First-principles data

formula, case, method, remark, "minimum segregation energy over all sites, relative to the most stable bulk Mo site (negative if bound) [eV]"
Sc at the Σ9 (114)[1-10] symmetric tilt grain boundary in bcc Mo, 1.19 solute atoms per nm², RPBE, the same calculation in r2SCAN missed its lab check, -1.31